Computed values

According to HSE06 hybrid DFT, the Mg(Hf)-Y(Hf) associate in monoclinic HfO2 in P2_1/c (charge 0, spin 1/2, about C1 symmetry, nucleus: O with 3 Hf at 2.05 to 2.14 Å, 3.28 Å from the atom with the most spin) has a p-orbital spin population in the atom's PAW sphere of 0.065 electrons.
At the HSE06 hybrid DFT level, the La(Al)-O(i) associate in corundum (Al2O3) (charge +2, spin 1, about C1 symmetry, nucleus: O with 3 Al at 1.85 to 1.95 Å and 1 La at 2.54 Å, 6.03 Å from the atom with the most spin) shows a p-orbital spin population in the atom's PAW sphere of 0.052 electrons.
According to HSE06 hybrid DFT, Co(Hf) in ordered Hf0.5Zr0.5O2 in Pc (polar orthorhombic phase, Hf and Zr in alternate (001) planes, charge 0, spin 5/2, about C1 symmetry, nucleus: O with 1 Co at 2.05 Å, 2 Zr at 2.13 to 2.25 Å and 1 Hf at 2.26 Å, 2.05 Å from the atom with the most spin) (remark: a lower, rearranged state exists) has a p-orbital spin population in the atom's PAW sphere of 0.117 electrons.